Computed values

We ran LDA on the (10-10) surface of anti-CdI2-type Ti2O (space group P-3m1) (15.5 Å film) (remark: doubtful: it includes the strain energy of another functional's geometry) and found that its E_surf is 3.02 J/m^2.

When the cadmium magnesium telluride CdMgTe2 (space group P3m1) is calculated with HSE06@PBE, the theoretical energy gap is 1.94 eV.

When the Ta-Nb-Fe-Al compound TaNbFe4Al2 (space group R-3m) is calculated with MACE-MPA-0 (machine-learned potential) (remark: without LO-TO splitting), the top zone-centre optical mode is 326 cm-1.

When the zirconium tin lead hydride Zr2SnPbH6 (space group Amm2) is calculated with LDA (remark: doubtful: it includes the strain energy of another functional's geometry), the mixing energy relative to ZrSnH3 and ZrPbH3 in the Cmcm structure is 2.268 meV atom⁻¹.

When the (11-20) surface plane of CSi3 (space group P3m1) (6.7 Å thick) is calculated with PBE, the electron affinity χ is 4.43 eV.

We ran HSE06 on the (11-20) surface plane of gallium aluminum nitride GaAlN2 (space group R3m) (9.4 Å thick) and found that its theoretical direct band gap is 3.404 eV.

When a (0001) film of VSi2 (about 8 Å thick, with Ta for the outermost V) is calculated with PBEsol (remark: doubtful), the workfunction is 3.96 eV.

We ran PET-OMat-S (machine-learned potential) on a neutral tungsten-on-tellurium antisite (next to 3 W) in tungsten molybdenum telluride WMoTe4 (space group P-6m2) (pure-element reservoirs, 24-atom supercell) (remark: doubtful: it includes the strain energy of another functional's geometry) and found that its ΔE_f is 4.32 eV.

When selenium on the arsenic site in In2Al2P3As (space group Pm) (1-in-4 replacement) is calculated with PBEsol (remark: doubtful), the ΔE_sub is 0.00 eV.

When the (001) surface plane of B1 magnesium monoxide (10.5 Å thick) is calculated with WC, the electron affinity χ is 1.50 eV. As measured, MgO (Fm-3m) has an electron affinity of 1 eV.

We ran LDA on an isolated sheet of CoSO (space group P3m1) (1L nanosheet) (remark: doubtful: it includes the strain energy of another functional's geometry) and found that its formation energy per atom is -0.61 eV atom⁻¹.

When the (0001) surface of δ-Ni2Al3 (space group P-3m1) (19.7 Å film) is calculated with LDA, the E_surf is 1.90 J/m^2.